Calculated properties

Formula	Space group	System	Functional	Remark	Result
PdPb2	I4/mcm, tetragonal	r2SCAN structure	LAK + Boltzmann transport with a constant relaxation time	the same calculation in r2SCAN missed its lab check on Hall coefficients for a constant mean free path; a component's sign depends on the scattering that is assumed	ordinary weak-field Hall coefficient at 295 K (negative if electron-like) (field along a) -0.050 ×10⁻¹⁰ m³/C; ordinary weak-field Hall coefficient at 295 K (negative if electron-like) (field along c) -2.41 ×10⁻¹⁰ m³/C; ordinary weak-field Hall coefficient at 295 K (negative if electron-like) (averaged over directions) -0.837 ×10⁻¹⁰ m³/C
beta-Si3N4	P63/m	interstitial Pt	G0W0 from r²SCAN + r²SCAN relaxation energies	a lower state may be missing; spin-orbit coupling matters here, and is left out; less sure for a partly filled d or f shell; the host's gap may be too narrow; not converged with the cell's size; not checked against measurements	transition level above valence band (+1/0) 2.15 eV; transition level above valence band (0/-2) 4.37 eV